HSE06 gives K2Al2Sb2O7 (P-3m1) a magnetization M of 0.00 μB/atom. HSE06 gives SrHfAs2 (R-3m) a magnetization M of 0.00 μB/atom. r2SCAN predicts that BeGa₂O₄ (R3̄) has a magnetization M of 0.00 μB/atom. r2SCAN predicts that RbSb(PF6)F3 (R3m) has a magnetization M of 0.00 μB/atom. r2SCAN gives C15 SrRh₂ a magnetization M of 0.17 μB/atom. r2SCAN+rVV10 gives RbSCN (Cm) a magnetization M of 0.00 μB/atom. r2SCAN gives lead hafnium oxide (P4mm) a magnetization M of 0.00 μB/atom. r2SCAN+rVV10 predicts that Li3AlN2 (I-42d) has a magnetization M of 0.00 μB/atom. r2SCAN predicts that SrCuN (P42/mmc) has a magnetization M of 0.00 μB/atom. r2SCAN predicts that La3Ga5ZrO14 (P321) has a magnetization M of 0.00 μB/atom. PBEsol predicts that Y₄NiCu₃Si₄ (P6̄m2) has a magnetization M of 0.00 μB/atom. rev-vdW-DF2 gives TaWSi4 (Cmmm) a magnetization M of 0.00 μB/atom. r2SCAN predicts that YAl₄B (P6/mmm) has a magnetization M of 0.00 μB/atom. r2SCAN+rVV10 gives Rh₂Ge₃Te₃ (R3̄) a magnetization M of 0.00 μB/atom. r2SCAN predicts that purple plague (AuAl2) (Fm-3m) has a magnetization M of 0.00 μB/atom. r2SCAN predicts that K₂Cd₃Tl (P4₃32) has a magnetization M of 0.00 μB/atom. r2SCAN+rVV10 gives RbNbCl6 (R-3) a magnetization M of 0.00 μB/atom. r2SCAN+rVV10 gives cadmium monochloride (C2/m) a magnetization M of 0.00 μB/atom. r2SCAN gives MoTeO₆ (Pc) a magnetization M of 0.00 μB/atom. r2SCAN+rVV10 predicts that PdAsS (P213) has a magnetization M of 0.00 μB/atom. r2SCAN gives tetragonal thallium(I) pertechnetate a magnetization M of 0.00 μB/atom. r2SCAN predicts that gallium antimonate (I4₁md) has a magnetization M of 0.00 μB/atom. r2SCAN gives Li2AgSi (F-43m) a magnetization M of 0.00 μB/atom. r2SCAN+D4 predicts that Cd2ZrCl5 (I4/m) has a magnetization M of 0.00 μB/atom.